Compound & Space group & Method & Result \\
\hline
rhombohedral BaB$_2$S$_4$ & R-3, rhombohedral & HSE06 & calculated lowest direct bandgap 3.92 eV; calculated band gap including spin-orbit coupling 3.88 eV \\
Ti6MnSe2 & P-62m & r2SCAN & d(log moment)/d(log volume) 4.20; B 126 GPa \\
Hf2Zn3Ga3 & Pmmm & r2SCAN & avg. Bader vol. (Hf) 14.6 Å3; avg. Bader vol. (Zn) 15.5 Å3; avg. Bader vol. (Ga) 17.6 Å3 \\
tetragonal Ti$_2$Pd$_3$Ag & P4mm, tetragonal & r2SCAN & optical reflectivity R at 450 nm 49 %; optical reflectivity R at 550 nm 49 %; optical reflectivity R at 633 nm 48 %; optical reflectivity R at 650 nm 47 % \\
trigonal CoSnTeO$_6$ & P-31c, trigonal & r2SCAN+U & magnitude of m$_s$(Co) with SOC 2.68 μB \\
tetragonal Ni$_4$Rh$_3$Zn & I4/mmm, tetragonal & r2SCAN & unscreened free-carrier plasma energy ħω_p 4.46 eV; smallest principal Drude plasma energy ħω_p 3.49 eV; −ε$_1$/ε$_2$ at 633 nm 0.70; solar absorptivity of the opaque material 26 %; luminous transmittance T$_{lum}$ for a 10 nm thin film 16 %; width of the photon-energy range with hyperbolic dispersion 0.00 eV \\
tetragonal Ba$_2$PdPt$_3$As$_4$ & P-4m2, tetragonal & r2SCAN & Im ε$_{inter}$ at ħω = 0.5 eV 40; Im ε$_{inter}$ at ħω = 0.75 eV 28; Im ε$_{inter}$ at ħω = 1 eV 25; Im ε$_{inter}$ at ħω = 1.25 eV 24; Im ε$_{inter}$ at ħω = 1.5 eV 17; Im ε$_{inter}$ at ħω = 2 eV 8.7 \\
monoclinic Ca$_3$Au$_7$Ge$_4$ & C2/m, monoclinic & r2SCAN & unscreened plasma frequency 3.66 eV; Fermi velocity v$_F$ (rms) 5.70 ×10⁵ m/s; ρ$_{0λ}$ product 22.2 ×10⁻¹⁶ Ω m²; minimum plasma frequency 2.79 eV; maximum Drude plasma frequency 4.75 eV; best-axis ρλ 12.9 ×10⁻¹⁶ Ω m² \\
Sr2SiSe4 & Ama2 & r2SCAN+rVV10 & bulk elastic modulus 35 GPa \\
Tl3Ca2PaS6 & C2/m & r2SCAN+rVV10 & 6s-projected electron count per Tl site in the occupied bands 1.9; band center ε_6s − E$_{VBM}$ of occupied Tl states -3.96 eV; 6p-projected electron count per Tl site in the occupied bands 0.9; 6d-projected electron count per Pa site in the occupied bands 2.8; 5f-projected electron count per Pa site in the occupied bands 1.7; band center ε_5f − E$_{VBM}$ of occupied Pa states -1.31 eV \\
Ti2Pd9Sn & P4/mmm & r2SCAN & wavelength at the reflectance minimum 450 nm; reflectivity at the dip 61 % \\
μ-phase Ta$_7$Fe$_6$ & - & r2SCAN & zz component of the Fe electric-field-gradient tensor in its principal axis system -2.11 ×10²¹ V/m²; iron electric field gradient (EFG) asymmetry parameter 0.18 \\
LuPdCuCd & F-43m & r2SCAN & Im ε$_{inter}$ at ħω = 3 eV 5.2; Im ε$_{inter}$ at ħω = 5 eV 7.1 \\
monoclinic Li$_2$MgNpS$_4$ & P2/m, monoclinic & r2SCAN & average Bader charge of Li 0.91 e; average Bader charge of Mg 1.71 e; average Bader charge of Np 2.03 e; average Bader charge of S -1.39 e \\
triclinic TlIn$_2$TaCl$_8$ & P-1, triclinic & r2SCAN+rVV10 & 6s-projected electron count per Tl site in the occupied bands 2.0; band center ε_6s − E$_{VBM}$ of occupied Tl states -4.11 eV; 6p-projected electron count per Tl site in the occupied bands 0.7; 5s-projected electron count per In site in the occupied bands 1.9; band center ε_5s − E$_{VBM}$ of occupied In states -2.13 eV; 5p-projected electron count per In site in the occupied bands 0.8 \\
rhombohedral La$_2$P$_3$ & R-3m, rhombohedral & r2SCAN & cell volume per atom 23.6 Å³/atom \\